When cubic Zr₇As₈ (Fm3̄m, cubic) is calculated with DFT-r2SCAN, the magnetic moment is 0.00 μB/atom.